Simulation summary

We ran hybrid DFT (HSE06) on Hf3MoCo2Ge3 (Amm2) and found that its Debye temperature from elastic constants is 397.9 K.
When ZrTiSnS6 (R-3) (R-3 chemical order, 100% hetero-pairs) is calculated with TASK, the calculated electronic band gap is 1.11 eV.
We ran DFT (r2SCAN) on BeCdSnO4 (P-421m) and found that its E_f is -1.74 eV per atom.
We ran DFT (PBEsol) on CeNiAs2 (P4/nmm) and found that its average DOS within approximately ±0.2 eV of the Fermi level is 1.267 states/eV per atom, its spin polarization ratio near the Fermi energy is -4.83 % and its largest on-site spin moment is 0.054 μ_B.
We ran DFT (r2SCAN) on Sr2Au3Ag4 (Fmmm) (+0.75% axial strain in the [001] direction) and found that its average DOS within approximately ±0.2 eV of the Fermi level is 0.333 states/eV per atom, its strain energy per atom is 0.358 meV atom⁻¹ and its applied uniaxial stress (σ > 0 for tension) is 0.575 GPa.
When TiPd2CoSi4 (Pm) is calculated with DFT (LDA) (remark: doubtful: it includes the strain energy of another functional's geometry), the E_f is -0.55 eV per atom.
When Na2PtS2 (Immm) (-0.8% axial strain in the [010] direction) is calculated with optPBE-vdW, the mh* (harmonic average over directions) is 1.213 m_e, the strain energy per atom is 0.385 meV atom⁻¹ and the applied uniaxial stress (σ > 0 for tension) is -0.603 GPa.
We ran r2SCAN+rVV10 on Hf4NbWSe6Te6 (P1) and found that its average DOS within approximately ±0.4 eV of the Fermi level is 0.330 states/eV per atom.
We ran DFT (PBEsol) on Sr2LuAsO6 (C2/m) (lattice fixed to that of Sr2LuSbO6) and found that its modulus of rigidity (Hill average) is 58.93 GPa, its E_VRH is 149.3 GPa, its Poisson's ratio (Voigt–Reuss–Hill average) is 0.266, its polycrystalline longitudinal sound velocity is 5.415 km s⁻¹ and its speed of sound (shear waves, polycrystal) is 3.056 km s⁻¹.
When CePt2Zn3 (P6/mmm) is calculated with DFT (PBEsol), the atomic volume is 17.1 Å3/atom.
We ran r2SCAN0 on Pb3SeTe2 (Immm) and found that its calculated electronic band gap is 1.66 eV.
We ran hybrid DFT (HSE06) on SrSbVO5 (P-1) and found that its calculated Eg^dir is 3.785 eV.
When GeSc2Se2Te2 (R-3m) is calculated with mBEEF, the atomic volume is 31.3 Å3/atom.
We ran PBEsol+U+SOC on LaCo2Ge2 (I4/mmm) and found that its average DOS within approximately ±0.4 eV of the Fermi level is 0.846 states/eV per atom.
When RuNi2AlC (P4/mmm) is calculated with DFT (PBEsol), the frequency of the lowest Γ-point optical mode (negative values denote imaginary frequencies) is 114.1 cm⁻¹.
We ran DFT (LDA) on MgPdAu6 (I4/mmm) (under biaxial strain of -2.4% in the (001) plane, other dimensions fixed) and found that its average DOS within approximately ±0.2 eV of the Fermi level is 0.296 states/eV per atom.